Computed values

Q: What does MGGAC give for a film with its surfaces parallel to the (100) planes of Ni1 Se1 Si1 (~8 Å thick, outermost Se replaced by Te)?
A: The ionization potential is 4.8 eV.

Q: What does DFT-HSE06 give for the (010) surface plane of caesium metavanadate in Pbcm, orthorhombic (12.1 Å thick layer)?
A: The calculated band gap is 4.5 eV.
Experimentally, bulk CsVO3 (Pbcm) has an optical gap of 3.4 eV (absorption edge, approximate).

Q: What does BEEF-vdW give for the (100) surface plane of Co1 Gd1 Si3 in I4mm, tetragonal (8.1 Å thick layer)?
A: The magnetic moment is 1.4 Bohr magnetons per atom.

Task: estimate the DFT-r2SCAN result for Ga1 N1 Ti2 in P63/mmc, hexagonal.
Answer: DOS within ~0.4 eV of E_F 0.416 states/eV per atom

Q: What does HSE06+D3 give for a sheet of BSe in R3m (2 layers)?
A: The cleavage energy is 0.2 J/m^2.

Q: What does DFT-HSE06 give for the (001) surface plane of Al1 O6 Ta2 in P42/mnm, tetragonal (8.9 Å thick layer) (remark: doubtful: a missing or small moment may come from starting with too little spin, or none)?
A: The electron work function is 4.3 eV.

Q: What does r2SCAN+rVV10 give for a neutral La vacancy in La2ZnPtO6 in R-3 (30-atom cell)?
A: The M_tot per cell is 3 Bohr magnetons and the largest atomic spin magnetic moment is 0.548 Bohr magnetons.

Q: What does SOGGA give for a (100) film of BaZn2Sb2 (about 13 Å thick (on the ordered crystal's own axes), with Cd for the outermost Zn)?
A: The DOS within ~0.2 eV of E_F is 0.445 states/eV per atom.